DFT results

GGA-PBE predicts that a (0001) slab of rhombohedral In$_2$O$_3$ (thickness t = 7.4 Å) has an average nearest-neighbor distance ⟨d$_{NN}$⟩ of 2.083 Å, a slab thickness between the outermost nuclei of 4.954 Å and a shortest nearest-neighbor distance of 2.003 Å.